First-principles data

bare Ru(0001) slab, reaction Ru(tmm)(CO)3 → Ru(tmm)(CO)2* + CO* (Ru(tmm)(CO)3 = tricarbonyl(trimethylenemethane)ruthenium) at a full inhibitor layer of 1,2-ethanedithiol (bound by ethanedithiol → C2H5S2* + ½ H2; 3.2 per nm²), 1.57 nm² surface unit cell
functional: rev-vdW-DF2//r²SCAN+rVV10
remark: not checked against measurements; from a constrained structure, not a true saddle; the inhibitors move aside, over an unknown barrier; the top may be a constrained point on the way into the layer
apparent activation energy relative to the separated reactants: -0.02 eV
shift of the transition-state energy by the inhibitor, inhibited less uninhibited surface, each at its best site: 3.31 eV

bare W(110) slab, reaction SiH3(NiPr2) → SiH2(NiPr2)* + H* (SiH3(NiPr2) = (diisopropylamino)silane) at a full inhibitor layer of aniline (bound by aniline → C6H6N* + ½ H2; 2.7 per nm²), 1.48 nm² supercell, gas pressure 10 Pa
functional: transition-state theory on optB88-vdW//r²SCAN+rVV10
remark: not checked against measurements; a higher saddle may lie on the way; an unconfirmed saddle; with estimated vibrations
activation energy of the reaction from the adsorbed state, from the local Arrhenius slope at 250 °C: 0.43 eV
log10 of the forward rate constant from the adsorbed state (s⁻¹) at 250 °C: 8.9
lg(k_rev/s⁻¹), T = 250 °C: 10.4
lg of the reactive collision probability at the surface at 250 °C: 0.0

amorphous SiO2 with 4.1 Si-CH3 per nm², tetrakis(ethylmethylamido)hafnium adsorbed, 1.45 nm² cell
functional: transition-state theory on r²SCAN+rVV10
remark: not checked against measurements; one patch of a glass that a learned potential made; the slab may have a lower form
Arrhenius activation energy for molecular desorption (250 °C): 0.74 eV
log10 of the desorption prefactor of the molecularly adsorbed species in s⁻¹ at 250 °C: 19.2
lg(k_des/s⁻¹), molecular desorption, T = 150 °C: 10.4
lg(k_des/s⁻¹), molecular desorption, T = 250 °C: 12.1

bare C54-TiSi2(001), reaction MoCl5 → MoCl4* + Cl* at a full inhibitor layer of bis(dimethylamino)dimethylsilane (bound by SiMe2(NMe2)2 → SiC4H12N* + C2H6N*; 1.3 per nm²), less one molecule per cell,, 1.57 nm² cell
functional: r²SCAN+rVV10
remark: not checked against measurements; the slab has a lower form
ΔE_rxn (separated reactants → adsorbed products): -7.97 eV

bare Cu(111) slab, TiBr4 adsorbed on a full inhibitor layer of butanethiol (bound by BuSH → C4H9S* + ½ H2; 6.1 per nm²), less one molecule per cell,, 1.48 nm² supercell, gas pressure 10 Pa
functional: transition-state theory on rev-vdW-DF2//r²SCAN+rVV10
remark: not checked against measurements; with estimated vibrations
base-10 logarithm of the equilibrium fractional coverage of the intact adsorbate at 400 °C, without reactions: -8.5

O-bound tris(dimethylamido)molybdenum fragment from the reaction of Mo(NMe2)4 with surface O-H (byproduct HNMe2) on amorphous HfO2 having 6.7 OH per nm², reaction Mo(NMe2)3* + H2 → MoH(NMe2)2* + HNMe2, 1.19 nm² supercell, gas pressure 10 Pa
functional: transition-state theory on rev-vdW-DF2//r²SCAN+rVV10
remark: not checked against measurements; one patch of a glass that a learned potential made; the precursor's own reaction is doubtful
activation energy of the reaction from the adsorbed state, from the local Arrhenius slope at 250 °C: 0.72 eV
log10 of the forward rate constant from the adsorbed state (s⁻¹) at 250 °C: 4.3
lg(k_rev/s⁻¹), T = 250 °C: 7.7
E_a for desorption of the gaseous product (Arrhenius, 250 °C): 0.48 eV
lg(k_des/s⁻¹) for gaseous product desorption, T = 250 °C: 12.5
lg of the reactive collision probability at the surface at 250 °C: -9.2

Cl-terminated Si(100)-(2×1), one Cl per surface dimer atom, reaction Cl* + Hf(NEtMe)4 → NEtMe* + HfCl(NEtMe)3 (Hf(NEtMe)4 = tetrakis(ethylmethylamido)hafnium), 1.18 nm² supercell, gas pressure 10 Pa
functional: transition-state theory on optB88-vdW//r²SCAN+rVV10
remark: r2SCAN+rVV10 missed its lab check on sticking probabilities; a lower path may exist
lg(k_rev/s⁻¹), T = 250 °C: 11.9
lg of the reactive collision probability at the surface at 250 °C: -12.6

bare (100) face of TiN, reaction [C4H10Si]H* + Ru(EtCp)2 → [C4H10Si]Ru(EtCp)* + EtCpH (Ru(EtCp)2 = bis(ethylcyclopentadienyl)ruthenium) at a full inhibitor layer of butylsilane (bound by SiH3(nBu) → SiC4H11* + ½ H2; 5.6 per nm²), 1.78 nm² supercell, gas pressure 10 Pa
functional: transition-state theory on optB88-vdW//r²SCAN+rVV10
remark: not checked against measurements; from a constrained structure, not a true saddle; other bonds change too; with estimated vibrations
log10 of the forward rate constant from the adsorbed state (s⁻¹) at 250 °C: -60.5

β-Si3N4(0001) with Si-H and NH surface densities of 6.0 and 6.0 nm⁻², reaction Si-H* + Ru(dmbd)(CO)3 → Si-Ru(CO)3(dmbd·H)* (Ru(dmbd)(CO)3 = tricarbonyl(2,3-dimethylbutadiene)ruthenium), 1.50 nm² supercell, gas pressure 10 Pa
functional: transition-state theory on ωB97M-V//r²SCAN+rVV10
remark: r2SCAN+rVV10 missed its lab check on sticking probabilities; with estimated vibrations
log10 of the forward rate constant from the adsorbed state (s⁻¹) at 250 °C: -5.6

bare Mo(110) slab, full inhibitor layer of (dimethylamino)dimethyl(3,3,3-trifluoropropyl)silane (bound by SiMe2(C2H4CF3)(NMe2) → SiC7H15NF3* + ½ H2), inhibitor coverage 2.0 nm⁻² (molecules), 1.54 nm² cell
functional: optB88-vdW//r²SCAN+rVV10
remark: r2SCAN+rVV10 missed its lab check on layers' densities and losses
average reaction energy per molecule: -1.39 eV

amorphous MoO3 with 4.1 OH/nm² (model of the native oxide on Mo), reaction C2H3O2* + H2O → AcOH + OH* at a full inhibitor layer of acetic acid (bound by AcOH + OH* → C2H3O2* + H2O; 4.1 per nm²), 1.46 nm² supercell, gas pressure 10 Pa
functional: transition-state theory on ωB97M-V//r²SCAN+rVV10
remark: r2SCAN+rVV10 missed its lab check on layers' densities and losses; an upper limit; from a constrained structure, not a true saddle; one patch of a glass that a learned potential made; with estimated vibrations
activation energy of the reaction from the adsorbed state, from the local Arrhenius slope at 250 °C: 0.66 eV
log10 of the forward rate constant from the adsorbed state (s⁻¹) at 250 °C: 7.5
lg of the reactive collision probability at the surface at 250 °C: -4.6